DFT results

At the HLE16 level, Ru_Se (site 2 of 2) in γ-gallium(II) selenide [R3m] (1/14 substitution) shows a net magnetic moment of the simulation cell (spin only) of 2.002 μB and a highest spin magnetic moment among all atomic sites of 1.937 μB. At the r2SCAN level, Sn_Pb (site 3 of 4) in MgPb7Se8 [P-1] (1/14 substitution) shows an a-axis lattice constant of 4.297 Å, a lattice parameter b of 7.484 Å, a cell length c of 14.27 Å, an average nearest-neighbor distance at the 6-coordinate dopant site of 3.010 Å and a ΔV/V (per-atom volumes) of -0.521 %. According to BLYP, a (100)-oriented YTi2Al4 surface [I4/mmm] (t_film = 6.8 Å) has a density of states N(E) averaged over approximately EF ± 0.2 eV of 1.199 states/eV per atom. According to HSE06, neutral H_i in Rh3Ge2 [P-3m1] (simulation box of 30 atoms) has a density of states N(E) averaged over approximately EF ± 0.4 eV of 0.203 states/eV per atom.